Si3Ge:Mn (P-4m2, [Mn] = 7.5×10²⁰ cm⁻³, 2.08% of Si sites), chemically ordered alloy, neutral supercell dopants, site coordinated by 2 Si + 2 Ge, host r2SCAN lattice constants, mm2 site symmetry, SOC neglected; HSE06 on r²SCAN geometries (remark: not checked against measurements; another form is close in energy, and other methods may prefer it; its carriers are neither clearly free nor bound; the valence band edge is ill-defined); shift on doping of the lowest level into which the valence band edge splits (majority spin) -0.581 eV; spectral weight of the lowest level into which the valence band edge splits (majority spin) 16 %; shift on doping of the second-lowest level into which the valence band edge splits (majority spin) -0.432 eV; spectral weight of the second-lowest level into which the valence band edge splits (majority spin) 23 %; shift on doping of the third-lowest level into which the valence band edge splits (majority spin) 0.477 eV; spectral weight of the third-lowest level into which the valence band edge splits (majority spin) 32 %
bare InSb(110) surface, neutral Be atom on In's site, cell cross-section 1.80 nm² parallel to the surface; r²SCAN+rVV10; Bader charge of the Be atom (in the top atomic layer) 1.45 e; Bader charge of the Be atom (in the second atomic layer) 1.45 e; Bader charge of the Be atom (in the third atomic layer) 1.46 e; Bader charge of the Be atom (in the fourth atomic layer) 1.46 e; Bader charge of the Be atom (in the sixth atomic layer) 1.46 e